{"formula": "La₄Os₆O₁₉", "sg": "I23", "xc": "r²SCAN", "maximum local magnetic moment [μ_B]": 0.63, "magnetisation μ_0M [T]": 0.06, "absolute spin polarisation at the Fermi level [%]": 94, "ferromagnetic stabilization energy relative to the lowest competing magnetic order [meV per magnetic atom]": -29}
{"formula": "Cu₃Ta₇O₁₉(100) surface", "sg": "P1̄", "xc": "r2SCAN+U", "surface energy γ [J m⁻²]": 1.16}
{"formula": "Ca₃OsN₃", "sg": "Cmcm", "xc": "r²SCAN", "average volume per atom [Å^3/atom]": 15.6}
{"formula": "MnGe2O6", "sg": "P42/mnm", "case": "(210) surface", "xc": "r²SCAN", "remark": "may be polar", "surface energy γ [J m⁻²]": 1.41}
{"formula": "Hf₄CN₃", "sg": "I4/mmm", "xc": "r2SCAN, from the Fermi surface", "direction-averaged plasma frequency [eV]": 7.11}
{"formula": "NaLi₂Sn", "sg": "Fm3̄m", "xc": "r²SCAN", "elastic shear modulus [GPa]": 17, "elastic modulus [GPa]": 43}
{"formula": "rock-salt HfN", "sg": "Fm-3m", "observed": "shear modulus = 174 GPa (rock salt), Young's modulus = 420 GPa (ceramic, 298 K, stoichiometric, porosity unknown)", "xc": "r²SCAN", "elastic shear modulus [GPa]": 166, "elastic modulus [GPa]": 416}
{"formula": "Ba₄Pt₁₁In", "sg": "R3m", "xc": "r²SCAN", "mass density [g/cm3]": 14.04, "energy above the convex hull of competing phases [meV atom⁻¹]": 14, "atomization energy per atom [eV/atom]": 5.30, "D(E_F) [per eV per atom]": 0.55}